First-principles data

Within r²SCAN+rVV10, the etch step (*N)2SiF2 + CH3F(g) → (*N)SiF3 + *N(CH3) (CH3F breaking the Si-N back bond; once the site has reacted with 1 HF) on a-Si₃N₄ with coverages of 4.3 nm⁻² for F and 4.3 nm⁻² for NH (reacting Si: initial d(Si-F) = 1.58, 1.58 Å, d(Si-N) = 1.72, 1.74 Å, 1.72 Å bond broken, 1.16 nm² supercell) (remark: one patch of a glass that a learned potential made; one site of one small amorphous model; the surface is metastable, as it has a lower form) is found to have a ΔE_ZPE, adsorbed reactant to TS of -0.05 eV, a ZPE correction to the transition-state energy relative to the separated reactants of -0.02 eV and a ZPE(adsorbed reactant state) − ZPE(separated reactants) of 0.03 eV.

The reaction SiMe3(NMe2) → SiMe3* + NMe2* (dissociative adsorption) on bare m-HfO₂(1̄11) (cell cross-section 1.31 nm² parallel to the surface) was studied in r²SCAN+rVV10, where its change in activation energy on including ZPE, with the adsorbed state as the initial state equals -0.02 eV, its zero-point energy correction to the transition-state energy relative to the separated reactants equals -0.02 eV, its change in the pre-reaction adsorption energy on including ZPE equals -0.01 eV and its ZPE contribution to the overall reaction energy, from the separated reactants to the product equals 0.00 eV.

The etch step (*Si)(*SiH)2SiH + HF(g) + H2O(g) → (*Si)(*SiH)SiHF + *SiH2 + H2O(g) (HF breaking the Si-Si chain bond, with H2O as the proton's relay) on (110) surface of silicon with every outermost atom terminated by a single hydrogen atom (computational cell spanning 1.25 nm² in the surface plane) was studied in r²SCAN+rVV10, where its ΔE_ZPE, adsorbed reactant to TS equals -0.08 eV, its ZPE correction to the transition-state energy relative to the separated reactants equals 0.06 eV, its ZPE contribution to E_coads of both molecules before reaction equals 0.14 eV and its ZPE(separated products) − ZPE(separated reactants) equals 0.05 eV.

Within r²SCAN+rVV10, the reaction Al (second layer) + Si (top layer) → Al (top layer) + Si (second layer) (direct exchange between the top two layers; the two bonded atoms swap places directly, with no adatom or vacancy to help) on adsorbate-free Si(001)-(2×1) (cell cross-section 2.36 nm² parallel to the surface) is found to have a ZPE correction to the barrier of -0.05 eV and a ZPE(final state) − ZPE(initial state) of 0.01 eV.

The etch step Br2(g) → Br (on 1 O) + Br (on 1 Ti) (Br2 breaking its Br-Br bond) on bare (110) surface of rutile TiO₂ (simulation cell with a 1.15 nm² cross-section parallel to the surface) was studied in r²SCAN+rVV10 (remark: sensitive to the slab's thickness), where its ZPE(TS) − ZPE(adsorbed state) equals -0.02 eV, its zero-point energy correction to the transition-state energy, relative to the separated reactants equals 0.00 eV, its ZPE contribution to the adsorption energy of the unreacted adsorbed state equals 0.02 eV and its ZPE(product) − ZPE(separated reactants) equals 0.01 eV.

Within r²SCAN+rVV10, the reaction F* + SiMe3* → SiMe3F (ligand's removal by a reducing agent's fragment; following SiMe3F → SiMe3* + F*; the grafted Si is bonded to three Mo of the surface) on clean (110) surface of Mo (cell cross-section 1.12 nm² parallel to the surface) is found to have a ZPE correction to the barrier of 0.01 eV and a zero-point vibrational contribution to the energy of reaction to the separated products of 0.04 eV.

Within r²SCAN+rVV10, the ligand transfer F* + GeCl4 → Cl* + GeFCl3, which hands Cl to a top In atom (originally bonded to 6 F) on InF3(01-12) (1.17 nm² cell) is found to have a ZPE(TS) − ZPE(adsorbed state) of -0.02 eV, a zero-point energy correction to the transition-state energy, relative to the separated reactants of 0.01 eV, a ZPE contribution to the adsorption energy of the unreacted adsorbed state of 0.03 eV and a ΔE_ZPE for the reaction, from isolated reactants to isolated products of 0.00 eV.

The reaction GeH4(g) → GeH3* + H* (dissociative adsorption) at neighbouring atoms of two dimers in one row (bare Ge and bare Ge) on adsorbate-free Ge(001)-(2×1) (cell cross-section 2.56 nm² parallel to the surface) was studied in r²SCAN+rVV10, where its change in activation energy on including ZPE, with the adsorbed state as the initial state equals -0.06 eV, its zero-point energy correction to the transition-state energy relative to the separated reactants equals -0.04 eV, its change in the pre-reaction adsorption energy on including ZPE equals 0.02 eV and its ZPE contribution to the overall reaction energy, from the separated reactants to the product equals 0.03 eV.

The reaction PH3(g) → PH2* + H* (dissociative adsorption; PH2 goes to the Si atom and H to the Ge atom) at two bonded surface atoms (bare Si and bare Ge) on H-terminated Si(110) except at the reaction site (cell cross-section 1.25 nm² parallel to the surface) was studied in r²SCAN+rVV10, where its change in activation energy on including ZPE, with the adsorbed state as the initial state equals -0.11 eV, its zero-point energy correction to the transition-state energy relative to the separated reactants equals -0.01 eV, its change in the pre-reaction adsorption energy on including ZPE equals 0.11 eV and its ZPE contribution to the overall reaction energy, from the separated reactants to the product equals 0.06 eV.

The reaction NH3(g) + H* → NH2* + H2(g) (exchange with a surface group; the two bonds swap partners) at a surface Si atom at a step's edge on stepped H-terminated 4H-SiC(0001̄) surface with bilayer-high steps (cell cross-section 2.62 nm² parallel to the surface) was studied in r²SCAN+rVV10, where its change in activation energy on including ZPE, with the adsorbed state as the initial state equals -0.13 eV, its zero-point energy correction to the transition-state energy relative to the separated reactants equals -0.09 eV, its change in the pre-reaction adsorption energy on including ZPE equals 0.04 eV and its change in zero-point energy from the separated reactants to the separated products equals -0.17 eV.

Within r²SCAN+rVV10, the reaction O-H* + O-SiH2(NEt2)* → (O)2SiH2* + HNEt2 (later ligand exchange; following O-H* + SiH2(NEt2)2 → O-SiH2(NEt2)* + HNEt2; the grafted Si is bonded to one O of the surface) on amorphous InGaZnO4 with 6.9 OH per nm² (1.16 nm² cell) (remark: one patch of a glass that a learned potential made) is found to have a ZPE correction to the barrier of 0.04 eV.

The reaction H* + H* → H2(g) (recombinative desorption) at the two atoms of one dimer (Ge-H and Sn-H) on H-covered Ge(001)-2×1 (cell cross-section 2.56 nm² parallel to the surface) was studied in r²SCAN+rVV10 (remark: the surface rearranged as it relaxed), where its ZPE correction to the barrier equals -0.08 eV and its zero-point vibrational contribution to the energy of reaction to the separated products equals -0.11 eV.

Within r²SCAN+rVV10, the reaction SiH2Cl2(g) → SiH2Cl* + Cl* (dissociative adsorption; SiH2Cl goes to the P atom and Cl to the Si atom) at the two atoms of one dimer (bare Si and bare P) on otherwise H-covered Si(001)-2×1 (2.36 nm² cell) is found to have a change in activation energy on including ZPE, with the adsorbed state as the initial state of -0.02 eV, a zero-point energy correction to the transition-state energy relative to the separated reactants of -0.01 eV, a change in the pre-reaction adsorption energy on including ZPE of 0.02 eV and a ZPE contribution to the overall reaction energy, from the separated reactants to the product of 0.02 eV.

Within r²SCAN+rVV10, the etch step *ReO3 + *F → ReO3F(g) (the Re is an adatom, and takes F from the terrace) on Re(0001) with 1.0 F/nm² on the terrace (simulation cell with a 1.05 nm² cross-section parallel to the surface) is found to have a ΔZPE of the barrier of -0.02 eV and a ΔZPE for the step to the separated products of 0.03 eV.

The reaction O-H* + SiMe3(NMe2) → O-SiMe2(NMe2)* + CH4 (first ligand exchange) on amorphous SiO2 with 4.1 OH per nm² (1.45 nm² cell) was studied in r²SCAN+rVV10 (remark: one patch of a glass that a learned potential made), where its change in activation energy on including ZPE, with the adsorbed state as the initial state equals 0.03 eV, its zero-point energy correction to the transition-state energy relative to the separated reactants equals 0.03 eV, its change in the pre-reaction adsorption energy on including ZPE equals 0.00 eV and its change in zero-point energy from the separated reactants to the separated products equals -0.02 eV.

The reaction O-H* + GaEt3 → O-GaEt2* + C2H6 (first ligand exchange) on hydroxylated rutile SnO₂ (110) surface with terminal and bridging OH densities of 4.7 and 4.7 nm⁻² respectively (cell cross-section 1.29 nm² parallel to the surface) was studied in r²SCAN+rVV10 (remark: other bonds change too; sensitive to the slab's thickness), where its change in activation energy on including ZPE, with the adsorbed state as the initial state equals -0.11 eV, its zero-point energy correction to the transition-state energy relative to the separated reactants equals -0.10 eV and its change in zero-point energy from the separated reactants to the separated products equals 0.04 eV.

The reaction GeH4(g) → GeH3* + H* (dissociative adsorption) at the two atoms of one dimer (bare Si and bare Si) on clean Si₀.₇₅Ge₀.₂₅(001)-(2×1) strained to Si (−1.0%) (cell cross-section 2.36 nm² parallel to the surface) was studied in r²SCAN+rVV10 (remark: one random arrangement of the alloy), where its change in activation energy on including ZPE, with the adsorbed state as the initial state equals -0.03 eV, its zero-point energy correction to the transition-state energy relative to the separated reactants equals 0.00 eV, its change in the pre-reaction adsorption energy on including ZPE equals 0.03 eV and its ZPE contribution to the overall reaction energy, from the separated reactants to the product equals 0.06 eV.

Within r²SCAN+rVV10, the reaction AlCl3(g) → AlCl2* + Cl* (dissociative adsorption; AlCl2 goes to the N atom and Cl to the Ga atom) at two bonded surface atoms (bare Ga and bare N) on clean GaN(11-20) (1.14 nm² cell) is found to have a change in zero-point energy from the adsorbed initial state to the transition state of -0.03 eV, a zero-point energy correction to the transition-state energy relative to the separated reactants of 0.01 eV, a vibrational zero-point contribution to the adsorption energy ΔE_ads in the pre-reaction complex of 0.05 eV and a zero-point correction to the reaction energy (from the separated reactants to the product) of 0.01 eV.

The reaction Sb (second layer) + Ge (top layer) → Sb (top layer) + Ge (second layer) (direct exchange between the top two layers; the two bonded atoms swap places directly, with no adatom or vacancy to help) on clean Si(001)-(2×1) capped with a single atomic layer of Ge (cell cross-section 2.36 nm² parallel to the surface) was studied in r²SCAN+rVV10, where its ZPE correction to the barrier equals -0.03 eV and its ZPE(final state) − ZPE(initial state) equals 0.01 eV.

Within r²SCAN+rVV10, the etch step (*NH)2(*O)SiF + HF(g) + NH3(g) → (*NH)(*O)SiF2 + *NH2 + NH3(g) (HF breaking the Si-N back bond, with NH3 as the proton's relay) on Si₂N₂O (amorphous, surface groups per nm²: 1.7 NH₂, 3.4 OH, 3.4 NH) (Si–F = 1.59 Å, Si–O = 1.64 Å and Si–N = 1.69/1.71 Å at the reacting Si before scission of its 1.71 Å bond, 1.18 nm² supercell) (remark: one patch of a glass that a learned potential made; one site of one small amorphous model; the surface is metastable, as it has a lower form) is found to have a ΔE_ZPE, adsorbed reactant to TS of 0.00 eV, a ZPE correction to the transition-state energy relative to the separated reactants of 0.16 eV and a ZPE contribution to E_coads of both molecules before reaction of 0.16 eV.

The reaction HfCl3* → HfCl2* + Cl* (further dissociation; following HfCl4 → HfCl3* + Cl*; the grafted Hf is bonded to three O of the surface) on bare α-Al2O3(0001) (1.37 nm² cell) was studied in r²SCAN+rVV10, where its ΔE_ZPE for the forward barrier, measured from the beginning of the path equals -0.04 eV.

The reaction O-Zr(C5H5)(NMe2)2* + H2O → O-Zr(C5H5)(NMe2)(OH)* + HNMe2 (co-reactant's ligand exchange; following O-H* + ZrCp(NMe2)3 → O-Zr(C5H5)(NMe2)2* + HNMe2; the grafted Zr is bonded to two O of the surface) on hydroxylated m-ZrO₂(1̄11) with 4.5 bridging OH groups per nm² (cell cross-section 1.33 nm² parallel to the surface) was studied in r²SCAN+rVV10, where its change in activation energy on including ZPE, with the adsorbed state as the initial state equals -0.06 eV, its zero-point energy correction to the transition-state energy relative to the separated reactants equals 0.05 eV, its change in the pre-reaction adsorption energy on including ZPE equals 0.11 eV and its change in zero-point energy from the separated reactants to the separated products equals 0.05 eV.

Within r²SCAN+rVV10, the reaction AsH3(g) → AsH2* + H* (dissociative adsorption; AsH2 goes to the Si atom and H to the Sn atom) at the two atoms of one dimer (bare Si and bare Sn) on adsorbate-free Si(001)-(2×1) (cell cross-section 2.36 nm² parallel to the surface) is found to have a change in activation energy on including ZPE, with the adsorbed state as the initial state of -0.09 eV, a zero-point energy correction to the transition-state energy relative to the separated reactants of -0.02 eV, a change in the pre-reaction adsorption energy on including ZPE of 0.06 eV and a ZPE contribution to the overall reaction energy, from the separated reactants to the product of 0.03 eV.

The reaction O-H* + AlMe2Cl → O-AlMeCl* + CH4 (first ligand exchange) on amorphous Ta₂O₅ with 4.7 OH/nm² (cell cross-section 1.27 nm² parallel to the surface) was studied in r²SCAN+rVV10 (remark: one patch of a glass that a learned potential made; other bonds change too), where its change in activation energy on including ZPE, with the adsorbed state as the initial state equals -0.12 eV and its change in the pre-reaction adsorption energy on including ZPE equals 0.09 eV.

The etch step *Ir + *O → IrO(g) (the Ir is an adatom, and takes O from the terrace) on Ir(111) with 1.0 O/nm² on the terrace (simulation cell with a 1.02 nm² cross-section parallel to the surface) was studied in r²SCAN+rVV10, where its ΔZPE of the barrier equals -0.02 eV.

The ligand transfer O* + CCl4 → O-CCl3* + Cl*, which hands Cl to a top Zn atom (originally bonded to 3 O) on bare wz-ZnO(101̄0) (simulation cell with a 1.34 nm² cross-section parallel to the surface) was studied in r²SCAN+rVV10, where its ZPE(TS) − ZPE(adsorbed state) equals -0.02 eV, its zero-point energy correction to the transition-state energy, relative to the separated reactants equals 0.00 eV and its ZPE contribution to the adsorption energy of the unreacted adsorbed state equals 0.02 eV.

The reaction GeH4(g) → GeH3* + H* (dissociative adsorption; GeH3 goes to the P atom and H to the Ge atom) at the two atoms of one dimer (bare Ge and bare P) on clean Ge(001)-2×1 (2.56 nm² cell) was studied in r²SCAN+rVV10, where its change in activation energy on including ZPE, with the adsorbed state as the initial state equals -0.03 eV, its zero-point energy correction to the transition-state energy relative to the separated reactants equals -0.01 eV, its change in the pre-reaction adsorption energy on including ZPE equals 0.02 eV and its ZPE contribution to the overall reaction energy, from the separated reactants to the product equals 0.05 eV.

The ligand transfer O* + SF4 → O-SF3* + F*, which hands F to a top Cu atom (originally bonded to 1 O) on Cu₂O(111) at zero adsorbate coverage (simulation cell with a 1.24 nm² cross-section parallel to the surface) was studied in r²SCAN+rVV10, where its ZPE(TS) − ZPE(adsorbed state) equals -0.03 eV, its zero-point energy correction to the transition-state energy, relative to the separated reactants equals -0.03 eV and its ZPE contribution to the adsorption energy of the unreacted adsorbed state equals 0 eV.

Within r²SCAN+rVV10, the reaction O-H* + MoO2Cl2 → O-MoO2Cl* + HCl (first ligand exchange) on hydroxylated MgO(111) bearing 13.1 bridging OH groups per nm² (cell cross-section 0.91 nm² parallel to the surface) is found to have a change in activation energy on including ZPE, with the adsorbed state as the initial state of -0.11 eV, a zero-point energy correction to the transition-state energy relative to the separated reactants of -0.05 eV, a change in the pre-reaction adsorption energy on including ZPE of 0.05 eV and a change in zero-point energy from the separated reactants to the separated products of -0.10 eV.

The reaction H2O → OH* + H* (dissociative adsorption) on clean (111) surface of Rh (cell cross-section 0.99 nm² parallel to the surface) was studied in r²SCAN+rVV10 (remark: r2SCAN+rVV10's magnetism here may be an artefact), where its change in activation energy on including ZPE, with the adsorbed state as the initial state equals -0.22 eV, its zero-point energy correction to the transition-state energy relative to the separated reactants equals -0.15 eV, its change in the pre-reaction adsorption energy on including ZPE equals 0.08 eV and its ZPE contribution to the overall reaction energy, from the separated reactants to the product equals -0.06 eV.

The etch step *Al + *NH2 + HF(g) + H2O(g) → *Al-F + H2O(g) + NH3(g) (HF turning NH2 into NH3, with H2O as the proton's relay) on AlN(101̄0) facet whose top Al atoms each carry one NH₂ and whose top N atoms each carry one H (computational cell spanning 0.93 nm² in the surface plane) was studied in r²SCAN+rVV10, where its zero-point correction to the activation barrier (from an intermediate) equals 0.02 eV, its ZPE correction to the transition-state energy relative to the separated reactants equals 0.27 eV, its ZPE contribution to E_coads of both molecules before reaction equals 0.17 eV and its ZPE(separated products) − ZPE(separated reactants) equals 0.04 eV.

The reaction SiH4(g) → SiH3* + H* (dissociative adsorption; SiH3 goes to the As atom and H to the Ga atom) at a threefold atom at the trench's edge and the dimer atom that it bears (bare Ga and bare As) on clean GaAs(001)-β2(2×4) (cell cross-section 2.55 nm² parallel to the surface) was studied in r²SCAN+rVV10, where its change in activation energy on including ZPE, with the adsorbed state as the initial state equals -0.02 eV, its zero-point energy correction to the transition-state energy relative to the separated reactants equals 0.01 eV, its change in the pre-reaction adsorption energy on including ZPE equals 0.03 eV and its ZPE contribution to the overall reaction energy, from the separated reactants to the product equals 0.03 eV.